When titanium(III) nitride in #225 (relaxed [100] tensile loading at a fixed hydrostatic pressure of 8 GPa, with the pressurized crystal as the stress and strain reference) is calculated with r²SCAN, the Ti-N bond length (most elongated bond of this type) under a tensile strain of 0% is 2.098 Å, the Ti-N bond length (most elongated bond of this type) under a tensile strain of 1% is 2.119 Å, the Ti-N bond length (most elongated bond of this type) under a tensile strain of 2.5% is 2.150 Å, the Ti-N bond length (most elongated bond of this type) under a tensile strain of 5% is 2.203 Å and the Ti-N bond length (most elongated bond of this type) under a tensile strain of 7.5% is 2.255 Å.